Calculated properties

GeInO6Sb (space group #102) by r²SCAN → root mean square atomic displacement (O, ∥ c, 298 K) 0.062 Å, root mean square atomic displacement (O, ⊥ c, 298 K) 0.077 Å
K2S5 (potassium pentasulfide) (space group #19), n-type carriers by HSE06 + SOC → thermopower S with 1e+18 carriers/cm³ at 900 K -714 μV K⁻¹, thermopower S with 1e+19 carriers/cm³ at 900 K -516 μV K⁻¹, thermopower S with 1e+20 carriers/cm³ at 900 K -319 μV K⁻¹, thermopower S with 1e+21 carriers/cm³ at 900 K -130 μV K⁻¹
norsethite barium magnesium carbonate (space group #167) by r²SCAN → highest polar longitudinal optical phonon frequency 1575 cm⁻¹
O6PtSbSr2 (space group #12) by r²SCAN → rms displacement u_rms of Sb along [100] at T = 298 K 0.065 Å, r.m.s. amplitude of vibration of antimony parallel to the b axis at 298 K 0.059 Å, root mean square atomic displacement (Sb, ∥ c, 298 K) 0.065 Å, rms displacement u_rms of O along [100] at T = 298 K 0.089 Å, r.m.s. amplitude of vibration of oxygen parallel to the b axis at 298 K 0.092 Å, root mean square atomic displacement (O, ∥ c, 298 K) 0.092 Å
GeO4Ti (space group #14), n-type carriers by HSE06 + SOC → thermopower S with 1e+18 carriers/cm³ at 300 K -531 μV K⁻¹, thermopower S with 1e+19 carriers/cm³ at 300 K -335 μV K⁻¹, thermopower S with 1e+20 carriers/cm³ at 300 K -156 μV K⁻¹, thermopower S with 1e+21 carriers/cm³ at 300 K -58 μV K⁻¹
AsRhSe (space group #198), T = 600 K by r²SCAN → frequency below which phonons contribute 50% of κ_L 93 cm⁻¹, frequency below which phonons contribute 90% of κ_L 178 cm⁻¹
Ag2F4Ni (space group #55) by r2SCAN+U → mean on-site force constant Φ_ii of Ag 62 N/m, mean on-site force constant Φ_ii of Ni 238 N/m, mean on-site force constant Φ_ii of F 93 N/m
BaRu4P12 (space group Im-3) by r²SCAN → electron-phonon interaction constant λ_el-ph 0.23, proportion of the total e-ph coupling strength λ carried by the three lowest-lying branches 7 %, critical temperature for superconductivity 0.00 K, superconducting critical temperature T_c (anisotropic calculation) 0.00 K, electronic heat capacity coefficient renormalised by electron-phonon coupling 9.5 mJ/(K² mol of formula units), density of states at the Fermi level for both spins 0.19 per eV per atom
Pt2S3 (platinum sesquisulfide) (space group #166) by HSE06 + SOC → intrinsic carrier concentration n_i at T = 300 K 4.8e+21 per cm³, intrinsic carrier concentration n_i at T = 600 K 4.8e+21 per cm³, intrinsic carrier concentration n_i at T = 900 K 4.9e+21 per cm³
Ba3O9Sc2W (space group #164) by r²SCAN → highest polar longitudinal optical phonon frequency 772 cm⁻¹
Ca2NiO6Ru (space group #12) by r2SCAN+U → net magnetic moment μ 0.40 μ_B/atom
Ca2Sn (dicalcium stannide) (space group #62), n-type carriers by r2SCAN + SOC (remark: The undoped crystal's own electrons and holes change the coefficient by 10 μV/K or more up to 10¹⁹ per cm³ at 600 K and up to 10²⁰ at 900 K, and the second set's often at heavier doping and lower temperature too. Those values hang on the gap, and on giving electrons and holes the same relaxation time. r2SCAN usually makes a gap too narrow. HSE06 gives these bands a gap of 0.37 eV) → maximum power factor divided by relaxation time at 300 K with a Seebeck coefficient magnitude of at least 100 μV/K 11 ×10¹⁰ W/(m K² s)